Zr2GaScNaN5 [R3m] by HSE06 hybrid DFT -> theoretical energy gap 2.00 eV
OsSe6 [P-3] by r2SCAN+rVV10 -> theoretical energy gap 0.00 eV
Mn13O16(PO4)2 [F222] by r2SCAN+U -> theoretical energy gap 0.20 eV
BiSnCr2 [P-6m2] by r2SCAN+rVV10 -> theoretical energy gap 0.00 eV
NiAl2SiO6 [R3] by HSE06 hybrid DFT -> theoretical energy gap 5.70 eV
Pd2CuF6 [P-1] by r2SCAN meta-GGA -> theoretical energy gap 1.18 eV
Si3N4 [P-3m1] by r2SCAN meta-GGA -> theoretical energy gap 4.47 eV; vs measured: Si3N4 (amorphous): band gap 5.0 eV (approximate value)
ThMgN2 [P3m1] by HSE06 hybrid DFT -> theoretical energy gap 3.30 eV
L10 FePd [P4/mmm] by r2SCAN meta-GGA -> theoretical energy gap 0.00 eV
FeNbHf2 [R-3m] by r2SCAN meta-GGA -> theoretical energy gap 0.00 eV
MoMn2MgO6 [Ibca] by r2SCAN+U -> theoretical energy gap 0.71 eV
Sn2CdAs2 [Pc] by r2SCAN+rVV10 -> theoretical energy gap 0.00 eV
InF3 [P6322], no spin by r2SCAN meta-GGA -> theoretical energy gap 5.04 eV; vs measured: InF3 (R-3c): band gap 8.2 eV
CuGaGe2As4 [I-4] by HSE06 with spin-orbit coupling -> theoretical energy gap 0.47 eV
Nb2NiN3 [P-62m] by r2SCAN meta-GGA -> theoretical energy gap 0.00 eV
GeSe [P63mc] by HSE06 hybrid DFT -> theoretical energy gap 0.00 eV; vs measured: GeSe (orthorhombic, Pnma): band gap 1.16 eV